With r2SCAN+rVV10, we obtain for tetragonal NiPtCo$_{2}$Fe$_{2}$ in P4/mmm a net magnetization of 1.8 μB per atom.